Calculated properties

Compound	Symmetry	System	Theory	Result
MgSb₂	I4₁22	temperature: 300, bands: hse06, carriers: holes, doping: 19	AMSET without the carriers' screening of phonons (r2SCAN's bands fitted to HSE06's, with spin-orbit coupling)	Seebeck coefficient calculated with AMSET at 300 K and a hole concentration of 10¹⁹ cm⁻³ 308 μV K⁻¹; p-type PF_max (AMSET, 300 K) 38.8 μW/(cm K²); AMSET best-axis power factor S²σ at optimal hole doping at 300 K 42.0 μW/(cm K²); AMSET p-type PF_best/PF_worst at 300 K and the optimal doping for the best axis 1.3; peak p-type ZT at 300 K with an assumed lattice thermal conductivity 0.67
NaLi₂Ba₄AgB₄S₁₂	P2₁	-	r2SCAN	modulus of rigidity (G) 14 GPa; E-modulus 37 GPa
BeAl₄Te₇	C2	-	r2SCAN	ρ 4.56 g/cm3; formation energy with respect to competing phases 8 meV atom⁻¹; cohesive energy 3.38 eV per atom
Rb₃Cu₅Se₅	C222₁	(1 0 0) surface	r2SCAN+rVV10	surface formation energy 0.25 J/m2